Task: estimate the DFT-r2SCAN result for BaAuZnIn (space group R3m).
Answer: ρ(300 K) 63.0 μΩ-cm

Q: What does DFT-PBEsol give for HfAu4Zn (space group Cmmm)?
A: The ρ(300 K) is 22.3 μΩ-cm.

Task: estimate the DFT-PBEsol result for Ta4V2C3 (space group P3m1) (on the lattice of Ta4Nb2C3).
Answer: ρ(300 K) 37.1 μΩ-cm

Q: What does DFT-PBEsol give for LuTiN<sub>2</sub> (space group R-3m)?
A: The ρ(300 K) is 15.7 μΩ-cm.

Q: What does DFT-r2SCAN give for TaWNb<sub>2</sub>P<sub>4</sub> (space group Fmm2) (lattice parameters set to TaWMo<sub>2</sub>P<sub>4</sub> values)?
A: The ρ(300 K) is 16.9 μΩ-cm.

Q: What does DFT-PBEsol give for BaPdSi<sub>3</sub> (space group I4mm)?
A: The ρ(300 K) is 21.2 μΩ-cm.

Q: What does DFT-r2SCAN give for ordered Ba<sub>0.5</sub>Sr<sub>0.5</sub>Cu<sub>2</sub> (space group P6/mmm)?
A: The ρ(300 K) is 15.0 μΩ-cm.

Q: What does DFT-PBEsol give for Ti3Ga (space group I4/mmm)?
A: The ρ(300 K) is 41.1 μΩ-cm.

Task: estimate the DFT-PBEsol result for Ag<sub>3</sub>Zn (space group I4/mmm).
Answer: ρ(300 K) 3.9 μΩ-cm

Task: estimate the DFT-PBEsol result for Ti<sub>4</sub>CuAg (space group P4/mmm) (lattice parameters set to Ti<sub>4</sub>AuAg values).
Answer: ρ(300 K) 44.3 μΩ-cm

Q: What does DFT-r2SCAN give for NbSn (space group P213)?
A: The ρ(300 K) is 38.6 μΩ-cm.

Q: What does DFT-PBEsol give for LaHfP2 (space group R-3m)?
A: The ρ(300 K) is 18.0 μΩ-cm.

Q: What does DFT-r2SCAN give for Mo (under uniaxial strain of +1.5% in the [001] direction)?
A: The ρ(300 K) is 5.6 μΩ-cm.
In the lab, unstrained Mo (bcc, Im-3m) shows a resistivity of 5 μΩ cm (298 K).

Task: estimate the DFT-PBEsol result for WNb (space group P4<sub>2</sub>/mmc) (lattice parameters set to WMo values).
Answer: ρ(300 K) 43.5 μΩ-cm

Task: estimate the DFT-r2SCAN result for Pt<sub>5</sub>AlP (space group P4/mmm).
Answer: ρ(300 K) 20.8 μΩ-cm

Task: estimate the DFT-PBEsol result for TiRh (space group Cmcm) (lattice parameters set to VRh values).
Answer: ρ(300 K) 25.4 μΩ-cm

Q: What does DFT-r2SCAN give for HfZr<sub>2</sub>C<sub>2</sub> (space group R-3m)?
A: The ρ(300 K) is 21.1 μΩ-cm.

Q: What does DFT-PBEsol give for Ba<sub>2</sub>Ag<sub>2</sub>In (space group Immm)?
A: The ρ(300 K) is 44.7 μΩ-cm.

Q: What does DFT-r2SCAN give for LaNb<sub>2</sub>Al<sub>4</sub> (space group I4/mmm)?
A: The ρ(300 K) is 70.8 μΩ-cm.

Q: What does DFT-r2SCAN give for MgAl (space group Pmmm)?
A: The ρ(300 K) is 4.6 μΩ-cm.
In the lab, MgAl (phase not stated) shows a resistivity of 38 μΩ cm.

Q: What does DFT-r2SCAN give for ScZnNiIn (space group F-43m)?
A: The ρ(300 K) is 25.7 μΩ-cm.

Q: What does DFT-PBEsol give for LaZnSi (space group I-4m2) (lattice parameters set to LaAuSi values)?
A: The ρ(300 K) is 113.1 μΩ-cm.

Task: estimate the DFT-PBEsol result for CoB (space group P63/mmc).
Answer: ρ(300 K) 6.5 μΩ-cm
Measurements on CoB (Pnma) find a resistivity of 76 μΩ cm (298 K).

Task: estimate the DFT-PBEsol result for LaCd2 (space group Fd-3m).
Answer: ρ(300 K) 40.6 μΩ-cm